Simulation summary

crystal; space group; system; functional; remark; electron affinity χ [eV]
monoclinic Sn₂S₃Se; Cm; sheet, 4 layers; HSE06@PBE; doubtful; 4.89
(112̄0)-oriented rhombohedral Al₂PAs surface; R3m; 7.9 Å film; PBE+D3(BJ); -; 4.33
monoclinic Pt₃S₂Se₄; C2/m; sheet, 2 layers; DFT (LDA); -; 4.93
In10AlGaTe12; -; sheet; AM05; doubtful; 3.74